According to GGA-PBEsol, Ta<sub>2</sub>Se<sub>3</sub> in P2<sub>1</sub>/m, monoclinic has an E<sub>f</sub> of -0.8 eV/atom.
According to GGA-PBEsol, BaI4 in P-1 has an E<sub>f</sub> of -1.3 eV/atom.
According to r²SCAN+SOC, InZrTe in I4/mmm, tetragonal (remark: doubtful: it includes the strain energy of another functional's geometry) has an E<sub>f</sub> of -0.7 eV/atom.
At the GGA-PBEsol level, In<sub>2</sub>Ni<sub>12</sub>MoV in I4/mmm, tetragonal shows an E<sub>f</sub> of -0.2 eV/atom.
At the HSE level, Bi<sub>2</sub>Sr<sub>2</sub>O<sub>5</sub> in Pnma, orthorhombic shows an E<sub>f</sub> of -2.0 eV/atom.
At the MS1 level, a sheet of SnTiHfS6 in R3 (1 layer thick) (remark: doubtful: it includes the strain energy of another functional's geometry) shows an E<sub>f</sub> of -1.1 eV/atom.
According to r²SCAN+D3(BJ), SnZrS<sub>3</sub>Se in Cm, monoclinic has an E<sub>f</sub> of -1.1 eV/atom.
At the SOGGA level, RhCo4 in R-3m (remark: doubtful: it includes the strain energy of another functional's geometry) shows an E<sub>f</sub> of 0.1 eV/atom.
At the GGA-PBEsol level, ordered Sn<sub>0.25</sub>Ge<sub>0.75</sub>S<sub>1.5</sub>Se<sub>0.25</sub>Te<sub>0.25</sub> in R3m, rhombohedral shows an E<sub>f</sub> of -0.2 eV/atom.
According to HSE, ordered Hf<sub>0.25</sub>Ti<sub>1.75</sub>N in Imm2, orthorhombic (remark: doubtful: it includes the strain energy of another functional's geometry) has an E<sub>f</sub> of -1.4 eV/atom.
According to r²SCAN, PdHf<sub>2</sub>H<sub>2</sub> in I4/mmm, tetragonal has an E<sub>f</sub> of -0.6 eV/atom.
According to r²SCAN+SOC, ScY<sub>2</sub>N<sub>3</sub> in P-3m1, trigonal (remark: doubtful: it includes the strain energy of another functional's geometry) has an E<sub>f</sub> of -2.0 eV/atom.
According to r²SCAN, Y<sub>2</sub>SSe<sub>2</sub> in Immm, orthorhombic has an E<sub>f</sub> of -2.3 eV/atom.
At the r²SCAN level, ZnWSe4 in Pnc2 shows an E<sub>f</sub> of -0.3 eV/atom.
According to AM05, Ag<sub>2</sub>CuSn<sub>3</sub> in R-3c, rhombohedral (remark: doubtful: it includes the strain energy of another functional's geometry) has an E<sub>f</sub> of 0.0 eV/atom.
According to GGA-PBEsol, TaCsSBr<sub>4</sub> in C2, monoclinic has an E<sub>f</sub> of -1.3 eV/atom.
According to PET-OMat-S (machine-learned potential), NiNbGe in I4/mmm, tetragonal has an E<sub>f</sub> of -0.4 eV/atom.
At the GGA-PBEsol level, PdBaSb<sub>2</sub> in Cmcm, orthorhombic shows an E<sub>f</sub> of -0.8 eV/atom.
At the r²SCAN+D3(BJ)-ATM+SOC level, Pd8Al in I4/mmm (remark: doubtful: it includes the strain energy of another functional's geometry) shows an E<sub>f</sub> of -0.3 eV/atom.
According to PET-OMat-S (machine-learned potential), an ultrathin sheet of ReMo<sub>2</sub>WSe<sub>8</sub> in Pm, monoclinic (1L nanosheet) (remark: doubtful: it includes the strain energy of another functional's geometry) has an E<sub>f</sub> of -0.5 eV/atom.
According to r²SCAN, CrW in Imma, orthorhombic has an E<sub>f</sub> of 0.2 eV/atom.
At the r²SCAN level, MoTiN in I4<sub>1</sub>md, tetragonal shows an E<sub>f</sub> of -0.9 eV/atom.
At the GGA-PBEsol level, Al<sub>3</sub>Mo<sub>4</sub>SiGe<sub>4</sub> in Imm2, orthorhombic shows an E<sub>f</sub> of -0.3 eV/atom.
At the r²SCAN level, Na<sub>2</sub>BeSiSe<sub>4</sub> in I-4, tetragonal shows an E<sub>f</sub> of -1.0 eV/atom.
According to r²SCAN, MoCa<sub>2</sub>N<sub>3</sub> in P-1, triclinic has an E<sub>f</sub> of -1.1 eV/atom.
At the r²SCAN level, NiFe<sub>2</sub> in Pnma, orthorhombic shows an E<sub>f</sub> of 0.0 eV/atom.
According to OFR2, KCs<sub>2</sub>HSe<sub>2</sub>O<sub>8</sub> in C2/m, monoclinic has an E<sub>f</sub> of -1.3 eV/atom.
According to r²SCAN+rVV10, Cu<sub>2</sub>RhCo<sub>3</sub>Mo<sub>2</sub> in C222, orthorhombic has an E<sub>f</sub> of 0.1 eV/atom.
According to PET-OMAD-S (machine-learned potential), Ca3GeN3 in R-3 has an E<sub>f</sub> of -1.0 eV/atom.
According to BEEF-vdW, CuPt<sub>3</sub>Y<sub>2</sub> in P6<sub>3</sub>/mmc, hexagonal (remark: doubtful: it includes the strain energy of another functional's geometry) has an E<sub>f</sub> of -0.9 eV/atom.
According to HSE, ordered Mg<sub>0.25</sub>Cd<sub>0.5</sub>Zn<sub>0.25</sub>Te in Cm, monoclinic (remark: doubtful: it includes the strain energy of another functional's geometry) has an E<sub>f</sub> of -0.7 eV/atom.
According to HSE, Al<sub>6</sub>Ga<sub>2</sub>N<sub>6</sub>AsP in Cm, monoclinic (remark: doubtful: it includes the strain energy of another functional's geometry) has an E<sub>f</sub> of -0.9 eV/atom.